DFT results

KRh2P2 [I4/mmm], r2SCAN structure | PBEsol + Boltzmann transport with a constant mean free path (remark: the same calculation in r2SCAN missed its lab check; so anisotropic that a polycrystal's value can lie far from the mean) | Hall carrier density at 295 K from the absolute value of the average Hall coefficient 0.855 ×10²² cm⁻³ | μ_Hall/ℓ (T = 295 K, MFP ℓ in nm) 3.06 cm²/Vs